First-principles data

At the PBEsol level, Si: silicon with 1 B and 1 P added, and 4 Si removed, structure f54c82 shows a ΔE vs. initial structure of -0.51 eV.